Calculated properties

interstitial hydrogen in amorphous gallium tin oxide (Ga:Sn = 1:1) by HISS (remark: a learned potential made the glass; not checked against measurements) → standard deviation over sites of the lowest single-hop barrier for proton transfer to another O, charge +1 0.30 eV
low-k OSG Si-C scission by 2 HF (aqueous, cluster model Si(OSiH3)(OH)2-CH3), explicit solvation by 3 extra waters, 1 molar etchant in preassociated form, associative channel by LC-ωPBE-D3(BJ)/SMD//B3LYP-D4 (remark: this method missed its lab check) → Δ‡G at 25 °C (greatest increase from the reactants or any preceding local minimum) 172.9 kJ/mol, log10(k_Eyring/s⁻¹) per bond at 25 °C with 1 mol/L pre-associated etchant -17.5
molybdenum at the symmetric [-111] tilt boundary Σ7 (321) of fcc iridium, occupying Ir lattice sites, 1.21 solutes per nm² by PBEsol with spin–orbit coupling + Landauer transport (remark: the same calculation in r2SCAN missed its lab check on pure metals' clean boundaries; the solute hardly binds there; the solute's site lies off the boundary plane; may not be converged) → added area-specific resistance vs. the undoped boundary 0.064 fΩ m², ASR (area-specific resistance) 0.807 fΩ m², average probability of electron reflection 60.7 %, Landauer–Büttiker conductance per unit area 0.7517 ×10¹⁵ S/m²
amorphous In-Ga oxide (In:Ga = 1:2), O atom (neighbours Ga at 1.88 Å (which has 5 O), In at 2.06 Å (6 O), In at 2.17 Å (6 O); 3.12 Å from the defect) at an O vacancy (charge 0; the missing O was bonded to 3 Ga; nearest metals Ga at 1.5 Å, Ga at 1.5 Å, Ga at 2.4 Å, Ga at 3.0 Å and Ga at 3.0 Å), 1 eV broadening, energy scale calibrated to ZnO's measured peak by LAK with a full core hole on r²SCAN geometries (remark: such values missed their lab check; a learned potential made the glass) → O K-edge absorption onset at a cross section of 0.25 Mb 531.36 eV, intensity-weighted mean energy of the O K-edge absorption (528–548 eV) 538.81 eV, position of the 1st of 5 absorption peaks at the O K edge 532.6 eV, photon energy of O K-edge absorption peak 2 of 5 534.4 eV, position of the 3rd of 5 oxygen K-edge X-ray absorption peaks 537.0 eV, oxygen K-edge absorption peak energy (4th of 5 peaks) 540.7 eV
hafnon (HfSiO4), fluorine incorporated on the oxygen sublattice neighboring antisite silicon on the hafnium sublattice, global-minimum configuration found for each charge state by HSE06 (remark: not checked against measurements) → (+/0) thermodynamic transition level above the valence band edge 4.60 eV, rate of change with pressure of E_T − E_V for the (+1/0) level 54 meV/GPa, shift per unit pressure of the (+1/0) trap depth measured from the conduction band edge, E_C − E_T -29 meV/GPa
monoclinic ZrO2 [No. 14], chlorine incorporated on the oxygen sublattice neighboring fluorine incorporated on the oxygen sublattice, charge -1, spin 1/2, on the O site with 3 Zr at a mean 2.09 Å and the O site with 3 Zr at a mean 2.09 Å, about C1 symmetry, nucleus: Zr with 5 O at 2.11 to 2.27 Å, 1 F at 2.35 Å and 1 Cl at 2.41 Å, 4.52 Å from the atom with the most spin by DD-PBE0 on HSE06 geometries (remark: hardly checked against measurements for such a metal; this charge is never the stable one; much of the isotropic part may be the PAW potential's error; the isotropic part is numerically unsure by about 3 MHz; the orbital term is left out, and may be large; the isotropic part lacks core polarization) → ⁹¹Zr isotropic hyperfine coupling constant -7.15 MHz
subsurface interstitial P under the ferromagnetic Ni(100) surface, 1.8 P atoms/nm², most stable site 2.15 to 4.3 Å deep by RPBE on rescaled rev-vdW-DF2 geometries (remark: the same calculation in rev-vdW-DF2 missed its lab check on pure metals) → formation energy of absorbed P from gas-phase PH3 with 3/2 H2(g) as by-product (negative means exothermic) 1.21 eV, energy difference ΔE with respect to P at the surface adsorption site 3.18 eV
amorphous Ga-Zn-O with Ga:Zn = 2:1, O atom (bonded to 3 Ga at 1.84 to 1.89 Å) (the lower in coupling of 2 such), melt-quench model no. 3, without defects by HSE06 on r²SCAN geometries (remark: such values missed their lab check; a learned potential made the glass) → C_Q(¹⁷O) 5.70 MHz
CH3F adsorbed on a Si-terminated ZrSi2(021) slab (axes c < a < b) by r²SCAN+rVV10//rev-vdW-DF2 (remark: the same calculation in rev-vdW-DF2 missed its lab check) → energy of adsorption (negative = exothermic) -0.37 eV, reaction energy to form it from the gases CH4, HF and H2 0.83 eV
Si3H8* scission to SiH3SiH2SiH2* + H* on Si-terminated IrSi (011) (axis convention b < a < c) precovered by 5.1 F nm⁻², 1.57 nm² of surface per periodic cell by harmonic transition-state theory on optB88-vdW//rev-vdW-DF2 (remark: the same calculation in rev-vdW-DF2 missed its lab check on clean surfaces' barriers; any barrier to entering the layer is left out) → log₁₀ of the reaction probability per gas-surface collision at 300 °C, without blocking by the layer 0.0
product-side complex on the gas-phase ligand-exchange pathway from Pt(CH2CHCH2)2 + GeH4 to PtH(CH2CHCH2) + GeH3CH2CHCH2, 2S+1 = 1 by ωB97X-D3(BJ) → Ge-C internuclear distance for the bond formed in going from reactants to products 1.96 Å, bond order (Mayer) of the Ge–C bond formed on going from reactants to products 1.01
bond scission step CCCHCC* → CCCCC* + H* on the Al/Co-terminated (110) facet of CoAl at an initial coverage of 3.3 I* per nm², 0.91 nm² of surface per periodic cell by harmonic transition-state theory on optB88-vdW//rev-vdW-DF2 (remark: the same calculation in rev-vdW-DF2 missed its lab check on clean surfaces' barriers) → log10 of the forward rate constant in s⁻¹ at 200 °C -8.6, log10 of the forward rate constant in s⁻¹ at 300 °C -4.7, log10 of the forward rate constant in s⁻¹ at 400 °C -1.9, log10 of the reverse reaction rate per site in s⁻¹ at unit coverages and 300 °C -0.4
bismuth substituted into the Σ9 (221)[1-10] symmetric tilt grain boundary of fcc copper, areal density of 1 Bi per 0.39 nm² of interface, extension normal to the interface at 0 K, in-plane cell vectors frozen, 80-site bicrystal, minimum width 5.1 Å, interfaces 12 Å apart, strain relative to the Bi-free bicrystal length, tensile stress positive by PBEsol → σ_n at ε = 18% 15.2 GPa
Ni adatom formation via Ni(CH3N(CH3)CH2C(CH3)O)* → Ni* + CH3N(CH3)CH2C(CH3)O* on the Al-terminated (10-11) face of Ni2Al3 by RPBE//rev-vdW-DF2 (remark: the saddle has no imaginary mode on a rigid slab; an earlier saddle may be higher) → reaction barrier measured from the adsorbed reactant 0.99 eV
gaseous SbH2(NEt2), name: (diethylamido)dihydridoantimony by ωB97M-V//ωB97X-D3(BJ) (remark: not checked against measurements; the ion is at best metastable) → adiabatic ionization potential 7.38 eV, EA (adiabatic) -0.24 eV, vertical detachment energy of the anion 1.12 eV
the aqueous cleavage of the Si-N bond of Si(OH)3-NHSi(NH2)3 (a cluster model of silicon nitride) by water (helped by H3PO4), 3 further explicit waters, etchant at 1 mol/L, associative path by ωB97M-V/SMD//B3LYP-D4 (remark: this method missed its lab check) → Gibbs free energy of TS4 (Si–N cleavage and H transfer) relative to the separated reactants at 25 °C 27.1 kJ/mol, G(product complex) − G(separated reactants) at 25 °C -43.2 kJ/mol
AlN, platinum incorporated on the aluminum sublattice, overall spin moment 3 μB when the defect charge is 0, 2 μB when it is -1 by r²SCAN + one-dimensional multiphonon theory with HSE06 coupling (remark: other routes probably dominate; such values missed their lab check badly, and real capture can be far faster) → direct multiphonon hole capture cross-section at 300 K, charge state -1 9.1e-23 cm²
aqueous cleavage of the Si-Si bond of SiH(OSiH3)2-SiH3 (a cluster model of silicon's native oxide) by water (helped by H3PO4), 3 additional explicit H₂O, etchant at 1 mol L⁻¹, associative reaction path by B3LYP-D4/C-PCM (remark: this method missed its lab check) → ΔG(lower → upper point) at T = 25 °C using the barrier-determining pair from ωB97M-V 120.0 kJ/mol
amorphous Ga-Zn-O with Ga:Zn = 1:5, Zn atom (bonded to 4 O; 3.71 Å from the defect) at an O vacancy holding two H (charge 0; as two H on metals; the missing O was bonded to 4 Zn; nearest metals Zn at 1.6 Å, Zn at 2.1 Å, Zn at 2.1 Å, Zn at 2.7 Å and Zn at 3.5 Å) by HSE06 on r²SCAN geometries (remark: such values missed their lab check; a learned potential made the glass; includes a lasting rearrangement of the glass) → nuclear quadrupole coupling constant C_Q of ⁶⁷Zn 10.2 MHz
an O vacancy with added S near the interface of HfO2/SiO2 on Si0.75Ge0.25(001) strained to Si, 0.1 Å into the amorphous SiO2 from interface 1, the upper (001) face of Si0.75Ge0.25 against SiO2 by HSE06 (remark: one site in one model; not checked against measurements) → S binding energy at fixed charge state q = 0 (free-atom reference, positive = bound) 3.65 eV, binding energy relative to an isolated S atom (positive if bound) with the Fermi level at the valence band maximum of Si0.75Ge0.25 3.65 eV, energy gain on capture of a neutral S atom from vacuum (Fermi level at the centre of the Si0.75Ge0.25 gap, positive if exothermic) 3.65 eV, binding energy with respect to free atomic sulfur for a Fermi level at the Si0.75Ge0.25 conduction-band edge (positive means favourable) 3.65 eV
acid hydrolysis of the Si–O bond in SiF3-OPO(OH)2 (a cluster model of phosphosilicate glass) by H3O⁺ in aqueous solution, 3 additional explicit H₂O, etchant at 1 mol L⁻¹, associative reaction path by LC-ωPBE-D3(BJ)/SMD//B3LYP-D4 (remark: this method missed its lab check; probably too high, as the hydronium must stay beside the bond) → ΔG for forming the first intermediate, an adduct, from the separate reactants at 25 °C 2.9 kJ/mol
clean W(110) surface, band of the antisymmetric W-C stretch of C bonded to O and three W (one mode per cell) at the reacting site after the step Ru(dmbd)(CO)3 → Ru(dmbd)(CO)2* + CO* (dmbd = 2,3-dimethylbutadiene), cell covering 1.1 square nanometres by r²SCAN+rVV10 (remark: such values missed their lab check in r2SCAN+rVV10; the product may have lower forms) → harmonic wavenumber 430 cm^-1, harmonic wavenumber ν̃ of the deuterated analogue (D instead of H) 432 cm^-1
cubic Y2O3 [No. 206], aluminum incorporated on the yttrium sublattice neighboring hafnium incorporated on the yttrium sublattice, global-minimum configuration found for each charge state by r2SCAN (remark: the supercell may bias an open shell's anisotropy; unreliable, as a carrier is only weakly bound; not checked against measurements) → lowest principal value of the force dipole tensor at defect charge q = 0 (positive when it dilates the crystal) -22.2 eV, second-largest principal component of the elastic dipole tensor for charge state 0 (positive if the defect expands the lattice) -9.5 eV, highest principal component of the elastic dipole tensor, P_max (charge state 0, positive for expansion of the host) -7.4 eV
thermal ALD of NiSi with an allylcyclopentadienylnickel half-cycle followed by a SiH3N(CH3)2 half-cycle on Ni/Si-terminated NiSi(010), axis setting b < a < c, doses: 10 Pa for 2 s then 100 Pa for 10 s, with 5 s purges by a mean-field microkinetic model on optB88-vdW//rev-vdW-DF2 (worse than guessing on published processes) (remark: this model missed its lab check; growth from the precursor alone may be false; the precursor already loosens a ligand as it lands; the model has no sink for the precursor's carbon, so any that stays limits growth; saturation is unsure, as dense layers rebuild the surface; self-limited growth, off the film's composition, with solid C favoured; not yet steady) → net Ni atom uptake per ALD cycle at 200 °C 0.20 atoms/nm², net Si atom uptake per ALD cycle at 200 °C 0.41 atoms/nm²
monoclinic β polymorph of Ga2O3 (C2/m) with Ga-site V doping (site fraction 4.17%, dopant density 1.6×10²¹/cm³), dopants: neutral and periodic, site neighbors: 6 O, lattice: undoped r2SCAN, site symmetry: m, SOC: off by r2SCAN (remark: not checked against measurements) → calculated mean position of the majority-spin V d level in the band gap with respect to the valence band top 2.16 eV, calculated lower band edge of the majority-channel V d gap level with respect to the VBM 2.01 eV, calculated top of the majority-spin-channel V d defect band in the gap, referenced to the VBM 2.33 eV, occupation of the in-gap V d level in the majority-spin channel 100 %, localization on V of the majority-spin V d level in the gap 86 %
H interstitial near the interface between HfO2 and In-terminated InP(001), 6.2 Å into the InP from interface 2, the lower cation-terminated (001) face of InP against HfO2, bonded to 1 P at charge +1, bonded to 1 In at charge -1, Fermi level at the VBM of InP, against H2 molecules by HSE06 (remark: one site in one model; its depth differs with its charge; not checked against measurements) → formation energy of the +1 charge state 0.01 eV, formation energy of the -1 charge state 2.62 eV
InAlP2 (P-4m2) with Sn on 3.12% of the In sites (3.4×10²⁰ cm⁻³), ordered alloy, periodic array of neutral dopants, at the undoped r2SCAN lattice, no spin-orbit coupling by LAK on r²SCAN geometries (remark: not checked against measurements; its carriers are neither clearly free nor bound) → Sn character of the CBM 4.1 %, CB edge exchange splitting (minority spin minus majority spin) 0.014 eV
amorphous In-Ga-O with In:Ga = 3:1, In atom (with a share of the trapped electrons; neighbours O at 2.14, 2.31, 2.31 and 2.45 Å; nearest metal In at 2.91 Å; 4.28 Å from the defect) at interstitial H (charge -1; as a hydroxyl; nearest metals Ga at 2.7 Å, Ga at 2.7 Å, In at 2.8 Å, In at 2.8 Å and Ga at 3.2 Å) by r²SCAN ΔSCF (remark: not checked against measurements; a learned potential made the glass; metals trap two of the electrons, and in HSE06 such forms are almost never as stable as charge +1; includes a lasting rearrangement of the glass; without the cell's charged background, about 0.2 eV higher per unit of positive charge) → core-electron binding energy shift ΔCEBE of In 3d from the In mean in the defect-free film -0.14 eV
In-Ga-Zn oxide (amorphous, 1:3:6 metal atomic ratio), O atom (bonded to 1 Ga and 3 Zn; 3.49 Å from the defect) at interstitial H (charge -1; as a hydroxyl; nearest metals Ga at 2.5 Å, Zn at 2.5 Å, In at 3.0 Å, In at 3.0 Å and Ga at 3.0 Å) by r2SCAN (remark: not checked against measurements; a learned potential made the glass; it may ionize in a larger cell; metals trap two of the electrons, and in HSE06 such forms are almost never as stable as charge +1; without the cell's charged background, about 0.2 eV higher per unit of positive charge; with the core hole its sign may differ) → initial-state O 1s core-level binding energy shift relative to the O average in the defect-free film 0.35 eV, O 1s binding energy shift without final-state effects, relative to the same atom in the absence of the defect -0.11 eV
hydroxylated monoclinic HfO2(-111) surface with terminal and bridging OH densities of 2.3 and 2.3 nm⁻², respectively, reaction O-H* + Cu(acac)2 → O-Cu(acac)* + Hacac (first ligand exchange), cell cross-section 1.31 nm² parallel to the surface by r²SCAN+rVV10 → Cu-O bond length of the newly formed bond in the product 1.87 Å
Al [Fm-3m], H-N pair (interstitial H and interstitial N), 108-site supercell, 3.36 Å apart, sharing no host neighbours, H beside 4 Al, N beside 4 Al by RPBE on rescaled r²SCAN geometries (remark: not checked against measurements) → binding energy E_b (positive values indicate an attractive interaction) 0.027 eV
4H-SiC(0001) surface with each topmost Si atom terminated by one H atom, etch step (*C)3Si• + CCl4(g) → (*C)3SiCl + CCl3(g) (the dangling bond taking Cl from CCl4), computational cell spanning 0.98 nm² in the surface plane by HSE06-D3(BJ)//r²SCAN+rVV10 (remark: not checked against measurements; on the hexagonally stacked one of this polytype's two terraces) → relative energy of the separated products (separated reactants = 0) -2.10 eV, E(adsorbed products) − E(separated reactants) -2.46 eV, desorption energy of the gas-phase product 0.36 eV